hexagonal SiC (silicon carbide) [P6_3mc], single Shockley fault with Zhdanov notation (3,1) on (0001), 4H, Zhdanov sequence along the outward normal of the Si face by LDA on r2SCAN geometries -> fault energy per unit area 17.8 mJ/m²
cubic AlSb (aluminum antimonide) [F-43m], (111) intrinsic stacking fault, in-plane biaxial strain of −2% (negative = compressive) by LDA on r2SCAN geometries (remark: not checked against measurements) -> fault energy per unit area 13.0 mJ/m²